Computed values

With DFT (PBEsol), we obtain for an ordered alloy with C on 1 of 16 Ge sites in Ge [Fd-3m] (neutral Ge15C cell of symmetry F-43m) an average lattice constant a (per host unit cell) of 5.542 Å.
With RPBE, we obtain for an ordered alloy with Zr on 1 of 16 Cu sites in Cu [Fm-3m] (neutral Cu15Zr cell of symmetry Fmmm) an average lattice constant a (per host unit cell) of 3.745 Å.
With DFT (r2SCAN), we obtain for an ordered alloy with Se on 1 of 8 As sites in GaAs [F-43m] (neutral Ga8As7Se cell of symmetry F-43m) an average lattice constant a (per host unit cell) of 5.715 Å.
Calculations on an ordered alloy formed by replacing 1 out of every 8 Ti atoms with Ir in titanium nitride [Fm3̄m, No. 225] (neutral Ti7IrN8 cell of symmetry Fm-3m) with RPBE yield an average lattice constant a (per host unit cell) of 4.294 Å.
Calculations on an ordered alloy formed by replacing 1 out of every 16 W atoms with Ti in tungsten [Im3̄m, No. 229] (W₁₅Ti cell in Pm-3m, no net charge) with RPBE yield an average lattice constant a (per host unit cell) of 3.193 Å.